the surface reaction SiH₃CH₃* → SiH₂CH₃* + H* on CsCl-type RuSi (110), Ru/Si-terminated, carrying 13.4 O per nm² beforehand (slab cell with a surface area of 0.97 nm²) was studied in harmonic transition-state theory on rev-vdW-DF2 (remark: this method missed its lab check on clean surfaces' barriers; the layer has a lower arrangement that the search missed; the surface itself rearranges; counts from the reactant's rearranged layer; the top may be too high, as its layer is in a higher form than the reactant's; may include a further rebuilding of the surface; the barrier may be too low, as DFT didn't follow the whole path), where its log10 γ (reaction probability per gas-phase collision with the surface, no blocking by the layer, 300 °C) equals -14.1. A C atom (in C5CrO5; bonded to O and Cr; one of 5 alike) of the adsorbed product of the step Cr(CO)6 → Cr(CO)5* + CO on hydroxylated α-Al2O3(0001), with 15.3 bridging OH per nm² (coverage 0.73 per nm²) was studied in r²SCAN ΔSCF on r²SCAN+rVV10 geometries (remark: not checked against measurements; the product may have lower forms; less sure, as electrons probably drifted into a level that the hole pulls down), where its C 1s BE shift (ref. C bound to O and Cr in Cr(CO)₆ gas) equals -2.15 eV and its final-state (screening) part of the C 1s shift relative to C bonded to O and Cr in gaseous Cr(CO)₆ equals -0.89 eV. Co(iPr-dad)2 adsorbed on Co/Si-terminated CoSi(100) precovered with 1.9 N(CH3)2 per nm² (1.56 nm² cell, iPr-dad: 1,4-diisopropyl-1,4-diazabutadiene) was studied in optB88-vdW//rev-vdW-DF2 (remark: the same calculation in rev-vdW-DF2 missed its lab check on clean surfaces), where its adsorption energy E_ads (negative = bound) equals -1.59 eV and its ΔE_ads relative to the clean surface (positive = weaker adsorption) equals 0.70 eV. The 8 O atoms (those within 4 Å of the defect) at an O vacancy (charge +2; the missing O was bonded to 3 In and 1 Ga; nearest metals Ga at 2.2 Å, In at 2.3 Å, In at 2.8 Å and Ga at 3.9 Å) in amorphous multicomponent oxide with In, Ga and Zn cations in a mole ratio of 10:1:1 was studied in r²SCAN (remark: not checked against measurements; a learned potential made the glass; includes a lasting rearrangement of the glass; without the cell's charged background, about 0.2 eV higher per unit of positive charge), where its mean O 1s ΔBE (initial state, same atoms, defective minus defect-free) equals 0.12 eV. Within r²SCAN with a full core hole, an O atom (neighbours Ga at 1.81 Å (which has 4 O), Zn at 1.92 Å (5 O), Zn at 1.94 Å (4 O)) in amorphous multicomponent oxide with In, Ga and Zn cations in a mole ratio of 1:3:6 (defect-free, melt-quenched sample 6, broadened by 1 eV, energy scale aligned to the experimental peak of ZnO) (remark: such values missed their lab check; a learned potential made the glass) is found to have an E_onset (O K-edge, σ = 0.25 Mb) of 532.15 eV, a centre of gravity of the oxygen K-edge X-ray absorption spectrum over 528–548 eV of 538.73 eV, an O K-edge XANES peak energy (peak 1 of 3) of 534.9 eV, an energy of the 2nd of 3 maxima in the oxygen K-edge X-ray absorption spectrum of 536.9 eV and a position of the 3rd of 3 oxygen K-edge X-ray absorption peaks of 542.9 eV. Within GGA-PBEsol, orthorhombic ZrO₂ (Pca21, No. 29) with 6.25% of its cations replaced by Al, one (001) cation plane being filled before the adjacent one is started, and 1.56% of its O sites left vacant to balance the charge (stress-free conditions, Zr₃₀Al₂O₆₃ computational cell, 32 formula units reversing polarization by the lowest-barrier unconstrained path located) (remark: not checked against measurements) is found to have a polarization reversal barrier of 30.1 meV per formula unit. Fᵢ–Al_Ga in InGaZnO₄ (IGZO) (P2/m, no. 10) (cation-ordered structure, total magnetic moment 1 μB for q = 0 and 0 μB for q = -1) was studied in DD-r²SCAN (remark: the carrier changes its orbital on the way; from an extrapolated curve; such barriers missed their lab check, and real ones can be far lower), where its classical hole capture barrier at charge -1 from the configuration coordinate diagram equals 0.03 eV. Within RPBE//rev-vdW-DF2, the surface step Si₃H₈* → SiH₃SiH₂* + SiH₃* on Si-terminated tetragonal MoSi₂(112) with a preadsorbed N(CH₃)₂ coverage of 4.0 nm⁻² (slab cell with a surface area of 1.24 nm²) (remark: only an estimate, as no saddle converged; the reactant is unbound in this method, so this means little) is found to have an ETS − EIS, with the adsorbed reactant as initial state of 2.46 eV. The band of the bend of CH bonded to two C and Hf (the 5th highest in wavenumber of 6 such; 2 modes per cell) at the reacting site before the step O-Hf(C5H5)(NMe2)(OH)* + H2O → O-Hf(C5H5)(OH)2* + HNMe2 (earlier: HfCp(NMe2)3 binds at O-H and loses NMe2 as HNMe2, then H2O replaces the grafted group's NMe2 with OH, releasing HNMe2) on alpha-cristobalite SiO₂ (101) surface carrying 4.9 × 10¹⁴ single silanols/cm² (1.6 nm² per periodic cell) was studied in r²SCAN+rVV10 (remark: such values missed their lab check in r2SCAN+rVV10), where its lower end of the band's harmonic frequency range equals 907 cm⁻¹ and its position of the band's highest-lying mode in the harmonic approximation equals 925 cm⁻¹. Within GGA-PBEsol, diffusion of Th along the Σ11 (113)[11̄0] symmetric tilt GB in fcc Ir (remark: the same calculation in r2SCAN missed its lab check) is found to have a relative energy of substitutional Th, referenced to the most stable Th state there of 1.43 eV and an energy of the Th–vacancy complex on Ir sites above the most stable Th configuration there of 0.00 eV. Within LDA on r²SCAN+rVV10 geometries, a short-circuited Ru(0001)/ZrO₂(111)/Ru(0001) capacitor with a polar Pca2_1 film (6 cation planes thick, hcp Ru strained to fit the film, abrupt single-domain model, polarization counted from cubic fluorite, with 1 O added for each outermost cation at its top interface, polarized away from the top interface) (remark: not checked against measurements) is found to have an Ez in the film (+z along the out-of-plane polarization) of -3.0 MV/cm. the gas-phase dissociative electron attachment e⁻ + CrO2Et2 → CrO2Et + C2H5⁻ was studied in B2GP-PLYP-D3(BJ)//ωB97X-D3(BJ) (remark: not checked against measurements; the double hybrid and the other functionals disagree; spin-contaminated), where its thermodynamic threshold energy at 0 K equals 3.37 eV. polar orthorhombic (Pca21) Hf0.5Zr0.5O2 with Sr on 3.12% of the cation sites and compensating vacancies on 1.56% of the O sites ((111) film at +2% biaxial strain, one quasi-random Zr16Hf15SrO63 cell, uniform polarization reversal with oxygen crossing the cation planes, through Pbcm) was studied in r²SCAN+rVV10 (remark: this method missed its lab check; real films switch at far lower fields), where its homogeneous-switching coercive field from the path's steepest slope, forward equals 18.1 MV/cm and its intrinsic coercive field for backward switching, from the steepest slope of the energy path equals 16.2 MV/cm. Within HSE06 on r²SCAN+rVV10 geometries, polar orthorhombic (Pca21) HfO2 with La on 6.25% of the cation sites and H on 3.12% of the anion sites (stress-free, one quasi-random Hf30La2O62H2 cell, uniform polarization reversal with oxygen crossing the cation planes, through Pbcm) is found to have a computed electronic band gap (at the transition state) of 5.7 eV. A Cl atom (bonded to Ti of the surface) of reacted SiH2Cl2 (split into ClH2Si (on O and Ti) and Cl (on Ti)) on bare anatase TiO2(101) (coverage 0.86 per nm²) was studied in HSE06 ΔSCF on r²SCAN+rVV10 geometries (remark: not checked against measurements; other products may be lower), where its Cl 2p3/2 XPS chemical shift referenced to the Cl atom bonded to Si in the free SiH₂Cl₂ molecule equals -3.07 eV. Within GGA-PBEsol, non-polar orthorhombic HfO₂ (space group Pbcn) doped with 6.25 cat.% Ho and charge-balanced by oxygen vacancies on 1.56% of oxygen sites (stress-free, Hf₃₀Ho₂O₆₃ SQS supercell, one configuration) (remark: not checked against measurements) is found to have a shortest lattice parameter of the pseudocubic cell of 4.952 Å, an intermediate pseudo-cubic cell parameter of 5.202 Å and a long-axis lattice parameter of the pseudocubic cell of 5.667 Å. a single Fe adatom on Rh(100) was studied in transition-state theory on r²SCAN+rVV10 (remark: this method missed its lab check on barriers; the program warned about an electronic state; the prefactor is assumed, and may be tenfold off), where its per-path rate constant for adatom exchange with a surface atom at 25 °C equals 4.4e-11 s⁻¹, its per-path rate constant for adatom exchange with a surface atom at 100 °C equals 1.8e-06 s⁻¹, its per-path rate constant for adatom exchange with a surface atom at 250 °C equals 0.32 s⁻¹ and its per-path rate constant for adatom exchange with a surface atom at 400 °C equals 260 s⁻¹. Migration of the helium interstitial in rhombohedral lanthanum aluminate (R3̄c, no. 167) (path: the lowest for long-range travel, charge 0) was studied in HSE (remark: not checked against measurements), where its migration barrier equals 0.91 eV. Within HSE06-D3(BJ)//r²SCAN+rVV10, the reaction GaCl(g) + NH2* → NH(GaHCl)* (insertion in a surface bond) at a surface Al atom on H/AlN(0001), with the reaction site excluded from the H coverage (0.75 ML H coverage, H on an adjacent Al, 1.00 nm² surface cell) (remark: not checked against measurements; the surface rearranged as it relaxed) is found to have an adsorption energy of the reactant before it reacts (negative values mean binding) of -2.46 eV. Within rev-vdW-DF2, CH₃O* on Mo(321) at an acac precoverage of 1.8 nm⁻² (1.67 nm² cell, acac: acetylacetonate) (remark: the layer has a lower arrangement that the search missed) is found to have a d(O_ads–Mo_surf), shortest of 2.06 Å, an intramolecular C–H bond length of the adsorbed species of 1.10 Å and an intramolecular C–O bond length of the adsorbed species of 1.43 Å. the reactant complex of the gas-phase abstraction Ru(CH2CHCHCH2)(PhEt) + Br → Ru(cyclo[C(CHCH3)CHCHCHCHCH])(CH2CHCHCH2) + HBr (doublet; PhEt: ethylbenzene) was studied in r²SCAN-D4//ωB97X-D3(BJ) (remark: not checked against measurements), where its relative enthalpy ΔH at 298 K (isolated reactants taken as zero) equals -133.3 kJ/mol. A Cl atom (bonded to Ta; Cl-Ta 2.25 Å) of intact adsorbed TaCl5 on H-terminated Si(100)-(2×1) (one H per dimer atom) (θ = 0.85 nm⁻²) was studied in PBEsol ΔSCF on r²SCAN+rVV10 geometries (remark: not checked against measurements), where its Cl 2p3/2 BE shift from the 5-atom average of Cl bonded to Ta in gas-phase TaCl₅ equals -1.47 eV. Within r²SCAN, N_O–N_O in baddeleyite-type hafnium oxide (3-fold Hf-coordinated O site (mean distance 2.08 Å) and 3-fold Hf-coordinated O site (mean distance 2.08 Å), total magnetic moment 1 μB for q = +3 and 2 μB for q = +2, metastable configuration for q = +3) (remark: it has rearranged away from the named sites; the spin is unsure; such energies were too low in their lab check) is found to have a vertical emission energy for radiative capture of an electron by the defect in charge state +3 of 2.16 eV and an E_abs for electron photoemission to the conduction band from q = +2 (vertical) of 4.54 eV. Within rev-vdW-DF2, Ni(CH3CH(CH2)CH3)Cl adsorbed on Al-terminated NiAl(100) is found to have a Bader charge on the adsorbate (net) of -2.58 e, a Δφ on adsorption at 1.0 nm² per adsorbate of -0.14 eV and an upper end of the adsorbate's harmonic vibrational spectrum of 3001 cm⁻¹. Within LC-ωPBE-D3(BJ)/SMD//B3LYP-D4, the aqueous reaction H2O2 + H8O6Si4 (SMILES O[Si]1(O)O[SiH2]O[SiH2]O[SiH2]O1) → Si(OH)2(OOH)(OSiH2OSiH2OSiH2OH) (undissociated molecules at 1 mol/L in pure water, no explicit solvent) (remark: checked against only a few measurements) is found to have a Gibbs free energy of reaction at 25 °C of 54.9 kJ/mol. Within r²SCAN+rVV10, the reaction Al-O + H2 → Al-H + H-O of one molecule with one Al-O bond in amorphous Al2SiO5 (at one 1.92 Å bond picked for a low transition state, with the attacked Al bonded to 5 O, and the leaving O to 3 Al at angles of 124° and 127° to the bond, at the transition state) (remark: a learned potential made the glass) is found to have an imag. freq. (rest of host fixed) of 442 cm⁻¹, a r(Al_attacked–O_leaving) of 2.68 Å, an Al···H separation of the attacked centre and the guest molecule's attacking atom of 1.73 Å, a d(H_attacking–H_transferred) of 0.98 Å and a d(O_leaving–H_transferred) of 1.26 Å. Within HSE06 on r²SCAN geometries, Ta interstitial in a-In₂O₃ (q = +5, cell-to-cell mean) (remark: not checked against measurements; a learned potential made the glass; a saddle is unconfirmed; a lower path may be missing) is found to have a diffusion barrier for 10 Å of travel starting at the global-minimum site of 7.37 eV. Within rev-vdW-DF2, the reaction Ni(CH2CHCH2)(Cp)* + H* → Ni(Cp)* + CH3CHCH2* on Al-terminated Ni2Al3(10-11) (remark: this method missed its lab check; only an estimate, as no saddle converged) is found to have an activation barrier with respect to the separately adsorbed reactants of 1.12 eV. Within r²SCAN with half a core hole, the mean spectrum of 8 random O atoms in amorphous multicomponent oxide with In, Ga and Zn cations in a mole ratio of 1:2:1 (defect-free, melt-quenched sample 7, broadened by 1 eV, energy scale aligned to the experimental peak of ZnO) (remark: such values missed their lab check; a learned potential made the glass) is found to have an E_onset (O K-edge, σ = 0.25 Mb) of 532.30 eV, a centre of gravity of the oxygen K-edge X-ray absorption spectrum over 528–548 eV of 539.02 eV and an O K-edge NEXAFS peak energy (sole peak) of 537.8 eV. the reaction of adsorbed TiBr₄ with adsorbed SiI₃ to adsorbed TiBr₃ and adsorbed SiBrI₃ on Si/Ti-terminated C54-TiSi₂(131) (axes a < b < c) was studied in harmonic transition-state theory on optB88-vdW//rev-vdW-DF2 (remark: the same calculation in rev-vdW-DF2 missed its lab check on barriers; a reactant or product has no intact minimum; further bonds break past the saddle), where its log10 of the forward rate constant in site⁻¹ s⁻¹ at 200 °C and unit coverages equals 2.5, its log10 of the forward rate constant in site⁻¹ s⁻¹ at 300 °C and unit coverages equals 4.3 and its log10 of the forward rate constant in site⁻¹ s⁻¹ at 400 °C and unit coverages equals 5.5. Within r²SCAN, a (1 1 0)-oriented surface of RhSi (rhodium silicide) (P2₁3, no. 198) (B20 structure, 16.6 Å slab, relaxed in the 1×1 cell, cut between atomic planes 0.44 Å apart, with Si outermost on both sides, for the Rh atom 0.54 Å below the outermost atom) is found to have an outward displacement from the ideal bulk position of -0.06 Å, a displacement parallel to the surface from the ideal bulk site of 0.05 Å, a Bader charge of -0.74 e and a nearest Rh–Si separation of 2.398 Å. Within r²SCAN+rVV10//rev-vdW-DF2, gaseous AlC19H38N3O in the saturated vapor over solid Al2(C17H32N3)2(OMe)2(Me)2 (C17H32N3 has SMILES CCN(CC)C(=NC1CCCCC1)[N-]C1CCCCC1) (2 formula units per primitive cell of the C2/c molecular crystal) (remark: the same calculation in rev-vdW-DF2 missed its lab check on differences between like compounds; melting and decomposition are ignored) is found to have a gas-phase mole fraction at the 1 Torr saturation temperature of 0.99.